Computed values

formula; space group; case; functional; E_vac − E_CBM [eV]
orthorhombic Ge2N2O; Cmc2_1, #36; (010)-oriented surface, 8.7 Å film; PBE0@PBE; 3.97